Simulation summary

formula; symmetry; system; theory; remark; result
amorphous Si4O5N2; -; reaction Si-N + HCl → Si-Cl + H-N of one molecule with one Si-N bond, at one 1.62 Å bond picked for a low transition state, with the attacked Si bonded to 4 N, and the leaving N to 2 Si at an angle of 142° to the bond, with the molecule beside it, before it reacts; r2SCAN+rVV10; a learned potential made the glass; "Si···N separation of the attacked centre and the leaving atom 1.62 Å; Si–Cl_mol distance at the attacked Si 4.16 Å; d(Cl_molecule–H_transferred) 1.30 Å; internuclear distance r from the migrating H to the leaving-group N 4.82 Å"
amorphous SiO₂ on an amorphous InGaZnO₄ substrate (structural model 2); -; "O atom (bonded to 1 H at 0.97 Å and 1 Si at 1.58 Å with an angle of 128°; bonded to the added H; 4.2 Å into the amorphous SiO2 from the interface) at an O vacancy with added H (charge +3; 4.6 Å into the amorphous SiO2 from the interface) in a stack"; r2SCAN ΔSCF on HSE06 geometries; "atoms' shifts narrowly missed their lab check; one small model of the interface; includes a wider rearrangement of the stack; atoms move off their sites; the passivant doesn't stay bonded at the defect"; O 1s core-level shift relative to the same atom in the defect-free structure 1.80 eV
second transition state in the aqueous oxidation of the Si-H bond of SiH-H on an edge of a ten-atom cage cut from silicon and capped with H, as on a (100) face (a cluster model of silicon) by H2O2 with NH3; -; "3 further explicit waters, etchant at 1 mol/L, its parts already together, multistep oxidation; at this point: H-O forms, Si-H breaks, O-O breaks and H transfer"; B3LYP-D4/C-PCM; -; "Si–H(leaving group) distance 1.602 Å; unsigned wavenumber of the imaginary mode 667 cm-1"
adsorbed CHCHCCC on Co/Si-terminated CoSi₂(110); -; -; r2SCAN+rVV10//rev-vdW-DF2; the same calculation in rev-vdW-DF2 missed its lab check; formation energy referenced to gas-phase CH₄ and H₂ 6.71 eV
GaAs(110) + 4.4 H/nm² (adsorbed on the bare surface); -; removal of one surface atom as GaH3(g), lateral cell area of 1.35 nm²; HSE06//r2SCAN+rVV10; "not checked against measurements; an upper bound"; ΔE_removal at the most favorable site found, with any ligands drawn from the surface 4.12 eV
BN; F-43m; C on B's site next to Mg on B's site, charge -2; DFT-r2SCAN; such values missed their lab check; "defect-induced change in the 1s binding energy of one nitrogen atom 2.7 Å from the center of the defect (initial-state model, relative to the perfect crystal) -0.64 eV; defect-induced change in the 1s binding energy of one nitrogen atom 2.9 Å from the center of the defect (initial-state model, relative to the perfect crystal) -2.53 eV; defect-induced change in the 1s binding energy of one nitrogen atom 3.0 Å from the center of the defect (initial-state model, relative to the perfect crystal) -1.23 eV; defect-induced change in the 1s binding energy of one nitrogen atom 3.5 Å from the center of the defect (initial-state model, relative to the perfect crystal) -1.08 eV; defect-induced change in the 1s binding energy of one nitrogen atom 4.7 Å from the center of the defect (initial-state model, relative to the perfect crystal) -2.48 eV"
thermal CpCo(CO)2/O₂/NH₃ ALD of Co on Co(0001); -; doses: 10 Pa for 2 s then 100 Pa for 10 s then 100 Pa for 10 s, with 5 s purges; a mean-field microkinetic model on RPBE//rev-vdW-DF2 (worse than guessing on published processes); "this model missed its lab check; the model has no sink for the precursor's carbon, so any that stays limits growth; no growth of Co, with solid Co3O4 favoured; that may be false, as this functional puts deposition too far uphill"; "net growth per cycle (GPC) of Co at 100 °C 0.00 atoms/nm²; net growth per cycle (GPC) of Co at 200 °C 0.00 atoms/nm²; net growth per cycle (GPC) of Co at 300 °C 0.00 atoms/nm²"
CH₃OH* → CH₃O* + H* step on Mo(110) with a PhCH3 precoverage of 1.1 nm⁻²; -; simulation cell of 1.75 nm² in the surface plane; harmonic transition-state theory on r2SCAN+rVV10//rev-vdW-DF2; the same calculation in rev-vdW-DF2 missed its lab check on clean surfaces' barriers; "decadic logarithm of the forward rate coefficient in s⁻¹ at 200 °C 11.7; decadic logarithm of the forward rate coefficient in s⁻¹ at 300 °C 11.8; decadic logarithm of the forward rate coefficient in s⁻¹ at 400 °C 12.0; log10 of the reverse rate constant in s⁻¹ at 300 °C, per site at unit coverages -3.5"
adsorbate-free Si₀.₅Ge₀.₅(100) with p(2×2) dimer buckling; -; one impact of a neutral 50 eV Ar atom, normal incidence, impact line 0.80 Å from a top Ge atom and 1.81 Å from another Ge atom 1.5 Å below the top, slab at 0 K; r2SCAN molecular dynamics; "not checked against measurements; one trajectory, not a mean"; "kinetic energy Ek of Ar after scattering from the surface 0.57 eV; Ar energy retention on reflection 1.1 %; kinetic energy of the Ge ejected from the front 2.35 eV; exit angle of the Ge ejected from the front (from the normal) 19 degrees; Ar reflection angle (from the surface normal) 28 deg; scattering angle of reflected Ar relative to the incident direction 152 deg"
reaction Si3H8* → SiH3SiHSiH3* + H* on Si-terminated C54-TiSi2(111) precovered with 3.9 (Cp) per nm²; -; simulation cell of 1.82 nm² in the surface plane; r2SCAN+rVV10//rev-vdW-DF2; "the same calculation in rev-vdW-DF2 missed its lab check on clean surfaces' barriers; the layer has a lower arrangement that the search missed; the surface itself rearranges; the layer rearranges into a higher form than its reference, and a lower one may exist; the barrier may be too low, as DFT didn't follow the whole path"; apparent activation energy relative to the gas-phase reactant 1.73 eV
unpassivated W(110) surface; -; "reaction F* + H* → HF (ligand's removal by adsorbed hydrogen; following HF → F* + H*), 1.13 nm² slab cell"; RPBE//r2SCAN+rVV10; not checked against measurements; "ΔE_rxn (separated products) 1.43 eV; pre-desorption reaction energy (to adsorbed products) 1.42 eV; energy required to desorb the gaseous product 0.01 eV"
platinum dialuminide; No. 225; vacancy-mediated Li diffusion, substitutional on the Al site, paired with V_Al; PBEsol on r2SCAN geometries; the same calculation in r2SCAN missed its lab check; Q at fixed vacancy concentration 0.91 eV
amorphous phase of In-Ga-Zn-O with 1:3:6 cation stoichiometry; -; O atom (bonded to 1 In and 2 Ga at 1.82 to 2.12 Å), quenched sample no. 6, free of defects; r2SCAN with semicore states; "such values missed their lab check; a learned potential made the glass"; electric quadrupole coupling constant C_Q of the O-17 nucleus 4.90 MHz
amorphous In-Ga oxide (In:Ga = 2:1); -; "Ga atom (bonded to 4 O; 3.69 Å from the defect) at interstitial H (charge -1; as H on metal; nearest metals In at 1.9 Å, In at 2.0 Å, In at 2.3 Å, Ga at 3.2 Å and In at 3.3 Å)"; DFT-r2SCAN; "not checked against measurements; a learned potential made the glass; usually not the lowest form at this charge; without the cell's charged background, about 0.2 eV higher per unit of positive charge; with the core hole its sign may differ"; "ΔEB(Ga 1s, initial state) with respect to the pristine-film Ga average -0.17 eV; defect-induced initial-state shift in the Ga 1s binding energy of the same atom -0.13 eV"
NH/TiN(111) (1 ML, bulk-continuation N sites); -; "O atom (in CH3O3S, which has no bond to the surface; bonded to S; accepting an H bond from N; one of 3 alike) of reacted MeSO3H (split into CH3O3S (with no bond to the surface) and H (on N)), adsorbate coverage of 1.08 per nm²"; r2SCAN on r2SCAN+rVV10 geometries; "an idealized termination; other products may be lower; the hole is probably overscreened in this small cell"; "atoms-in-molecules (AIM) charge on O with the core vacancy present and its charge counted -0.77 e; number of electrons gained by the adsorbate on core-hole formation from Bader analysis, which overestimates the charge transfer 0.14"
cyclo[CCCH₂CH₂CCHCH₂CH]* + O* → cyclo[CCCH₂CH₂CCCH₂CH]* + OH* on Ir(100); -; -; RPBE//rev-vdW-DF2; -; transition-state energy relative to the separately adsorbed reactants 1.30 eV